* bare (-111)-oriented monoclinic HfO<sub>2</sub> surface, ordered monolayer of the sulfonic acid C8H18O3S (R-SO3H → RSO3* + H*, R = octyl, H* on a surface anion): BEEF-vdW on rev-vdW-DF2 geometries (remark: this kind of calculation missed its lab check) most favorable packing density by energy per molecule (2.29 or 4.58) 2.29 molecules/nm²
* pristine Cu(111), ordered monolayer of the carboxylic acid C13H26O2 (R-COOH → RCOO* + ½ H2, R = dodecyl): rev-vdW-DF2 (remark: this kind of calculation missed its lab check) packing density with the lowest energy per molecule among 3.64, 4.55 and 5.21 4.55 molecules/nm²
* bare α-Al<sub>2</sub>O<sub>3</sub>(0001) slab, ordered monolayer of the thiol C12H26S (R-SH → RS* + H*, R = dodecyl, H* on a surface anion): BEEF-vdW on rev-vdW-DF2 geometries (remark: this kind of calculation missed its lab check) packing density with the lowest energy per molecule among 2.56, 3.41 and 5.11 2.56 molecules/nm²
* pristine Cu<sub>2</sub>O(111), ordered monolayer of the carboxylic acid C12H24O3 (R-COOH → RCOO* + H*, R = 11-hydroxyundecyl, H* on a surface anion): optB88-vdW on rev-vdW-DF2 geometries (remark: this kind of calculation missed its lab check; a non-stoichiometric surface may be more stable; at one density or more, not every molecule is bonded to the surface; at one density or more, protons moved, so the layer isn't quite the equation's product; at one density or more, includes a rearrangement of the surface) most favorable packing density by energy per molecule (3.23 or 4.84) 3.23 molecules/nm²
* TiO<sub>2</sub>(101) (anatase, clean surface), ordered monolayer of the phosphonic acid C18H39O3P (R-PO(OH)2 → RPO3H* + H*, R = octadecyl, H* on a surface anion): BEEF-vdW on rev-vdW-DF2 geometries (remark: this kind of calculation missed its lab check; at one density or more, protons moved, so the layer isn't quite the equation's product) packing density with the lowest energy per molecule among 2.58, 3.45 and 5.17 2.58 molecules/nm²
* pristine Mo(110), ordered monolayer of the phosphonic acid C11H25O4P (R-PO(OH)2 → RPO3H* + ½ H2, R = 11-hydroxyundecyl): optB88-vdW on rev-vdW-DF2 geometries (remark: this kind of calculation missed its lab check) packing density with the lowest energy per molecule among 3.58, 4.09 and 4.77 4.77 molecules/nm²
* pristine Ru(0001), ordered monolayer of the thiol C11H22S (R-SH → RS* + ½ H2, R = undec-10-enyl): rev-vdW-DF2 (remark: this kind of calculation missed its lab check) packing density with the lowest energy per molecule among 3.97, 4.54 and 5.29 3.97 molecules/nm²
* pristine W(110), ordered monolayer of the thiol C7H8S (R-SH → RS* + ½ H2, R = benzyl): BEEF-vdW on rev-vdW-DF2 geometries (remark: this kind of calculation missed its lab check) packing density with the lowest energy per molecule among 3.54, 4.04 and 4.72 3.54 molecules/nm²